formula  symmetry  functional  absorption cross section per unit volume of a small sphere in water from 400 to 700 nm [μm²/μm³]  absorption cross section per unit volume of a small sphere in water from 700 to 1350 nm [μm²/μm³]
NbNi4Ag  F-43m  r2SCAN  12  3.4
Zr₄N₅ (zirconium nitride)  C2/m  r2SCAN  7.8  11
Sr3In8Sn3  Immm  r2SCAN  11  3.6
ScNi₁₂B₆ (scandium nickel boride)  R3̄m  r2SCAN  19  5.3
SmPdSb  P63/mmc  r2SCAN  15  3.3
Ag₂Au₆In intermetallic  C2/m  r2SCAN  29  1.2
LaBiSe (lanthanum bismuth selenide)  I4/mmm  r2SCAN+rVV10  21  8.0
YAu₂Zn intermetallic  Pnma  r2SCAN  21  4.9
TiCu₂Si₂ (titanium copper silicide)  I4/mmm  r2SCAN  13  4.5
In₂Sn₅Bi₂ intermetallic  C2/m  r2SCAN+rVV10  5.7  1.7
Zr₄NiPd intermetallic  P4/mcc  r2SCAN  16  3.9
Nd5Bi3  P63/mcm  r2SCAN+rVV10  13  6.4
CaLa₂Pd₄Sb₃ (calcium lanthanum palladium antimonide)  P4̄m2  r2SCAN  17  5.3
Ba2AgAuAs2  P-6m2  r2SCAN+rVV10  13  2.0
Ca₃Cu₄Si₂ (calcium copper silicide)  C2/m  r2SCAN  25  6.5
Ba₂MgAl₃Ge₄ (barium magnesium aluminum germanide)  P4̄m2  r2SCAN  11  6.7
Hf3Pd4Ge2Si2  Immm  r2SCAN  12  4.5
Ca₂Rh₂Sn intermetallic  Immm  r2SCAN  19  7.0
Sc₂FePd intermetallic  P4/mmm  r2SCAN  21  5.7
Ta8NbMo2  C2/m  r2SCAN  14  5.0
In₇Bi intermetallic  Fm3̄m  r2SCAN  5.2  1.4
Sr₂IrSi (strontium iridium silicide)  R3m  r2SCAN+rVV10  30  9.1
Ba₂RhAg intermetallic  Amm2  r2SCAN  20  6.1
SrPd₂As (strontium palladium arsenide)  Pnma  r2SCAN  15  6.8